CsCaN₃O₆ [No. 146]
functional: r2SCAN meta-GGA
Cs c-axis RMS displacement at 298 K: 0.142 Å
Cs RMS displacement ⊥ c at 298 K: 0.145 Å
Ca c-axis RMS displacement at 298 K: 0.112 Å
Ca RMS displacement ⊥ c at 298 K: 0.116 Å
N c-axis RMS displacement at 298 K: 0.150 Å
N RMS displacement ⊥ c at 298 K: 0.146 Å

La2Ni3Si2 [P21/c]
functional: GGA-PBEsol
electron–phonon coupling constant λ: 0.48
Σλ_ν/λ for the three lowest phonon branches (ν = 1–3): 10 %
superconducting transition temperature: 0.74 K
anisotropic Tc: 0.75 K
McMillan superconducting critical temperature: 0.87 K
Tc^AD: 0.89 K